{"formula": "MoO2(100) [P2_1/c] on Co2Si(001) [Pnma], lattice match 2", "xc": "r²SCAN+rVV10", "work of separation per unit area [J m-2]": 1.94, "minimum interfacial distance [Å]": 1.82, "interfacial contact potential [eV]": -0.522}
{"formula": "Y2SiO5(11-1) [C2/c] on RuAl2(001) [Fddd]", "xc": "r²SCAN+rVV10", "work of separation per unit area [J m-2]": 1.22, "minimum interfacial distance [Å]": 1.82, "dipole-induced potential shift at the interface [eV]": -1.72}
{"formula": "Ni3S2(10-11) [R32] on ThS2(100) [Pnma]", "xc": "r²SCAN+rVV10", "remark": "this method failed a lab check: work of separation", "work of separation per unit area [J m-2]": 1.01}
{"formula": "Mo(110) [Im-3m] on CoF2(110) [P4_2/mnm], lattice match 4", "xc": "r²SCAN+rVV10", "remark": "this method failed a lab check: work of separation", "work of separation per unit area [J m-2]": 1.35}
{"formula": "CrB(021) [Cmcm] on Ca2SnO4(010) [Pbam], lattice match 4", "xc": "r²SCAN+rVV10", "remark": "this method failed a lab check: work of separation", "work of separation per unit area [J m-2]": 3.59}
{"formula": "Sb2S3(100) [Pnma] on SrTiO3(100) [Pm-3m], lattice match 2", "xc": "r²SCAN+rVV10", "work of separation per unit area [J m-2]": 0.480, "minimum interfacial distance [Å]": 2.53, "dipole-induced potential shift at the interface [eV]": -0.00474}
{"formula": "LaPd3(100) [Pm-3m] on AuSn(10-10) [P6_3/mmc], lattice match 2", "xc": "r²SCAN+rVV10", "work of separation per unit area [J m-2]": 2.72, "minimum interfacial distance [Å]": 2.46, "interfacial contact potential [eV]": 0.501}
{"formula": "C(0001) [P6_3/mmc] on RbAu(110) [Pm-3m]", "xc": "r²SCAN+rVV10", "remark": "this method failed a lab check: work of separation", "work of separation per unit area [J m-2]": 0.337}
{"formula": "R-3m KBiS2(11-20) on R-3m YOF(0001)", "xc": "r²SCAN+rVV10", "work of separation per unit area [J m-2]": 0.325, "minimum interfacial distance [Å]": 2.51, "dipole-induced potential shift at the interface [eV]": -0.383}
{"formula": "CuGaS2(110) [I-42d] on Si(110) [Fd-3m]", "xc": "r²SCAN+rVV10", "work of separation per unit area [J m-2]": 2.15, "minimum interfacial distance [Å]": 2.23, "dipole-induced potential shift at the interface [eV]": -0.189}
{"formula": "Gd2BiO2(001) [I4/mmm] on Cu2HgSiTe4(001) [I-42m]", "xc": "r²SCAN+rVV10", "remark": "this method failed a lab check: work of separation", "work of separation per unit area [J m-2]": 2.36}
{"formula": "Mo2N(001) [I4_1/amd] on TaN(10-10) [P-6m2]", "xc": "r²SCAN+rVV10", "work of separation per unit area [J m-2]": 4.04, "minimum interfacial distance [Å]": 2.08, "interfacial contact potential [eV]": -1.63}
{"formula": "SrCaSn(100) [Pnma] on CuBSe2(103) [I-42d]", "xc": "r²SCAN+rVV10", "work of separation per unit area [J m-2]": 1.18, "minimum interfacial distance [Å]": 2.52, "dipole-induced potential shift at the interface [eV]": -2.39}
{"formula": "PrHg(110) [Pm-3m] on CaO2(001) [I4/mmm]", "xc": "r²SCAN+rVV10", "remark": "this method failed a lab check: work of separation", "work of separation per unit area [J m-2]": 5.91}
{"formula": "W(110) [Im-3m] on BaAl2Te4(100) [P4/nbm]", "xc": "r²SCAN+rVV10", "remark": "this method failed a lab check: work of separation", "work of separation per unit area [J m-2]": 2.00}
{"formula": "I4/mmm SrO2(001) on P4mm BaTiO3(100)", "xc": "r²SCAN+rVV10", "work of separation per unit area [J m-2]": 0.739, "minimum interfacial distance [Å]": 2.01, "dipole-induced potential shift at the interface [eV]": -0.720}
{"formula": "Mo(110) [Im-3m] on TiN(100) [Fm-3m]", "xc": "r²SCAN+rVV10", "work of separation per unit area [J m-2]": 2.62, "minimum interfacial distance [Å]": 2.17, "interfacial contact potential [eV]": 1.93}
{"formula": "As2Te3(001) [C2/m] on ZnGeN2(010) [Pna2_1]", "xc": "r²SCAN+rVV10", "work of separation per unit area [J m-2]": 0.728, "minimum interfacial distance [Å]": 1.87, "dipole-induced potential shift at the interface [eV]": -0.771}
{"formula": "TiS2(0001) [P-3m1] on B6O(0001) [R-3m], lattice match 2", "xc": "r²SCAN+rVV10", "work of separation per unit area [J m-2]": 1.52, "minimum interfacial distance [Å]": 1.86, "dipole-induced potential shift at the interface [eV]": 1.31}
{"formula": "Fm-3m Cu(100) on Pna21 ZnSiN2(100), fit 2", "xc": "r²SCAN+rVV10", "remark": "this method failed a lab check: work of separation", "work of separation per unit area [J m-2]": 2.19}
{"formula": "P-62m SrP(10-10) on C2/c BiVO4(110), fit 2", "xc": "r²SCAN+rVV10", "work of separation per unit area [J m-2]": 1.08, "minimum interfacial distance [Å]": 2.46, "dipole-induced potential shift at the interface [eV]": -1.01}
{"formula": "BeSe(110) [F-43m] on PbSe(110) [Fm-3m], lattice match 2", "xc": "r²SCAN+rVV10", "work of separation per unit area [J m-2]": 0.319, "minimum interfacial distance [Å]": 2.28, "dipole-induced potential shift at the interface [eV]": 0.492}
{"formula": "ThNi2(10-10) [P6/mmm] on Li2PdO2(001) [Immm]", "xc": "r²SCAN+rVV10", "remark": "this method failed a lab check: work of separation", "work of separation per unit area [J m-2]": 2.18}
{"formula": "Sr2NI(10-14) [R-3m] on Cu2HgSiTe4(110) [I-42m]", "xc": "r²SCAN+rVV10", "work of separation per unit area [J m-2]": 0.616, "minimum interfacial distance [Å]": 1.85, "dipole-induced potential shift at the interface [eV]": -1.60}